Calculated properties

| Compound | Symmetry | Case | Method | Remark | Result |
|---|---|---|---|---|---|
| gas-phase protolysis Ir(acac)(CO)2 + N2H4 → Ir(NH2NH)(CO)2 + Hacac | - | Hacac: acetylacetone (enol), acac: acetylacetonate | ωB97M-V//ωB97X-D3(BJ) | - | Eckart tunnelling correction κ for the highest-energy TS at 100 °C 1; Eckart tunnelling correction κ for the highest-energy TS at 200 °C 1; Eckart tunnelling correction κ for the highest-energy TS at 300 °C 1; Eckart tunnelling correction κ for the highest-energy TS at 400 °C 1 |
| Ta2O5 in the amorphous state | - | reaction Ta-O + HF → Ta-F + H-O of one molecule with one Ta-O bond, at one 2.07 Å bond picked as typical, with the attacked Ta bonded to 6 O, and the leaving O to 3 Ta at angles of 106° and 106° to the bond | transition-state theory on r2SCAN+rVV10 | not checked against measurements; a learned potential made the glass; other bonds change too; may be several orders of magnitude too high; the search is unsure in glasses with a metal; the attacked bond doesn't fully break; a higher saddle may lie on the way; no tunnelling or back reaction | log10(k/s⁻¹) at 25 °C, with the molecule already next to the bond -13.1; log₁₀ of the pseudo-first-order rate constant per bond in s⁻¹, in equilibrium with gas at 1 bar and 25 °C -16.4 |
| a-SiCN:H (39 at.% H, Si36N22C28H54) | - | reaction Si-C + HBr → Si-Br + H-C of one molecule with one Si-C bond, at one 1.87 Å bond picked as typical, with the attacked Si bonded to 1 N and 3 C, and the leaving C to 2 H and 2 Si at angles of 105°, 113° and 117° to the bond | PBE0-D3(BJ) on r2SCAN+rVV10 geometries | not checked against measurements; the glass is a bond-switching model | energy of the unreacted molecule adjacent to the bond vs. the isolated molecule and guest-free glass -0.48 eV |
| wurtzite zinc oxide | - | boron in an interstitial position, in the growth that favours it most, with chemical potentials relative to the elements of -1.73 eV for B | r2SCAN with HSE06 band edges | a lower state may be missing; an unsure finite-size correction; not checked against measurements | formation energy (charge +3, Fermi level at VBM) -3.19 eV; formation energy (EF = Eg/2) 0.62 eV |
| HfZrO4 (HZO) | Pc | cobalt replacing hafnium, net spin 2 μB at charge +1 and 3 μB at charge 0, in a metastable form at charge 0 | HSE | the same atoms are lower as another defect; the host also self-traps holes; such energies were too low in their lab check | Franck-Condon photoionization energy for hole release from charge +1 2.24 eV |
| tetragonal (P42/nmc) ZrO2 with Ti on 18.8% of the cation sites | - | stress-free, one quasi-random Zr26Ti6O64 cell | r2SCAN+rVV10 | the tetragonal cell is distorted, and is tetragonal only on average | Born effective charge Z* of Ti (average) 5.35 e; Born effective charge Z* of Zr (average) 5.47 e; Born effective charge Z* of O (average) -2.72 e |
| solid Cu(C7H10F6NO)2 (C7H10F6NO has SMILES CNC(C)CC([O-])(C(F)(F)F)C(F)(F)F) | - | molecular crystal, space group P2/c, 2 formula units per primitive cell | rev-vdW-DF2 | this method missed its lab check on differences between like compounds; melting and decomposition are ignored; this method overstates metal-organics' vapor pressures, on average over tenfold; this functional's sublimation energies depend on the pseudopotentials | log10(p_vap/Pa) at 25 °C -4.2; log10(p_vap/Pa) at 100 °C -0.1; log10(p_vap/Pa) at 150 °C 1.9; log10(p_vap/Pa) at 200 °C 3.4; sublimation point at 1 Torr 431 K |
| a Si dangling bond (backed by two Ge and one Si) with B in place of the Si near the interface of HfO2/SiO2 on Si0.75Ge0.25(001) strained to Si | - | 0.6 Å into the Si0.75Ge0.25 from interface 4, the lower (001) face of Si0.75Ge0.25 against SiO2 | HISS | one site in one model; shallow levels aren't counted | thermodynamically stable charge state for EF at the Si0.75Ge0.25 valence band maximum 0.00 e; lowest-energy charge state with the Fermi level at the Si0.75Ge0.25 CBM -1 e |
| gas-phase ion-pair formation e⁻ + Zr(NMe2)(OH)2 → Zr(NMe2)(OH)⁺ + OH⁻ + e⁻ | - | - | r2SCAN-D4//ωB97X-D3(BJ) | not checked against measurements | thermodynamic threshold energy at 0 K 9.60 eV |
| AlN | P63mc | ordered alloy with Sn on 1 of 8 Al sites, wurtzite structure, neutral Al7SnN8 cell of symmetry P3m1, in tension along [0001], other stresses relaxed | r²SCAN | run without spin, though a magnetic state lies lower at the highest stress | transverse strain along [2-1-10] at 11.9% tensile strain -1.6 %; transverse strain along [2-1-10] at 12.5% tensile strain -1.6 % |
| *CH3C(CH)N → *CH2C(CH)N + *H over Mo(111) | - | - | optB88-vdW//rev-vdW-DF2 | not checked against measurements | ΔE_rxn (species adsorbed separately) 0.20 eV |
| Si–N bond-breaking reaction between OH⁻ and a cluster mimicking silicon nitride (Si(OH)2F-NHSiH3) under aqueous conditions | - | 3 further explicit waters, etchant at 1 mol/L, associative path | ωB97M-V/SMD//B3LYP-D4 | this method missed its lab check; the change with temperature is unreliable; ωB97M-V's Si-N barriers are far below those from measured etch rates | free energy of activation ΔG_act (80 °C, max. rise from reactants or any prior minimum) 51.3 kJ mol⁻¹; lg(k/s⁻¹) per bond from Eyring theory at 80 °C and c(etchant) = 1 mol/L 5.3 |
| RhAl (rhodium aluminide) | Pm-3m | - | PBEsol + non-self-consistent spin-orbit coupling on rescaled r2SCAN geometries | not checked against measurements | bulk ballistic conductance per unit area along [111] at 300 K 0.429 ×10¹⁵ S/m² |
| c-indium oxide | - | carbon replacing oxygen, charge +4, C relaxed off the site, like an interstitial beside a vacancy, no free-carrier scattering, 1e20 defects/cm³ | PBEsol (partly with r2SCAN force constants) + T-matrix and Boltzmann transport | the same calculation in r2SCAN missed its lab check on dopants that give free carriers; the change in the bonds probably reaches beyond the atoms calculated; rough, as an atom is too loosely held to be harmonic | mode-averaged phonon scattering rate at 0.5 THz due solely to defect-induced mass disorder 2e-05 ns⁻¹; mode-averaged phonon scattering rate at 1 THz due solely to defect-induced mass disorder 0.00031 ns⁻¹; mode-averaged phonon scattering rate at 1.5 THz due solely to defect-induced mass disorder 0.0015 ns⁻¹; mode-averaged phonon scattering rate at 2 THz due solely to defect-induced mass disorder 0.0046 ns⁻¹; mode-averaged phonon scattering rate at 3 THz due solely to defect-induced mass disorder 0.015 ns⁻¹; mode-averaged phonon scattering rate at 4 THz due solely to defect-induced mass disorder 0.018 ns⁻¹ |
| transition state 2 of the SiH(OH)2-GeH3 + OH⁻ reaction in aqueous solution (Si–Ge scission, cluster model of SiGe) | - | 3 further explicit waters, etchant at 1 mol/L, associative path; at this point: Si-Ge breaks | ωB97M-V/SMD//B3LYP-D4 | - | WBI(Si–Ge_leaving) 0.37; IAO charge on the central Si atom 1.53 e; partial charge on the leaving germanium from intrinsic atomic orbital analysis -0.27 e |
| wurtzite AlN with an Y cation site fraction of 16.7% and every dopant column along c fully occupied | - | stress-free, Al40Y8N48 cell, single domain | r²SCAN | not checked against measurements | elastic stiffness coefficient c11 (Voigt notation) 321 GPa; elastic stiffness coefficient c12 (Voigt notation) 144 GPa; elastic stiffness coefficient c13 (Voigt notation) 109 GPa; elastic stiffness coefficient c33 (Voigt notation) 322 GPa; elastic stiffness coefficient c44 (Voigt notation) 101 GPa |